DFT results

compound, case, functional, remark, ⁹¹Zr anisotropic hyperfine coupling constant b (A∥ = a + 2b) [MHz]
m-ZrO₂, "La_Zr-Si_Zr associate, charge 0, spin 1/2, about C1 symmetry, nucleus: Zr with 7 O at 2.06 to 2.28 Å, 2.19 Å from the atom with the most spin", PBEsol on HSE06 geometries, "a lower, rearranged state exists; the isotropic part lacks core polarization", -1.49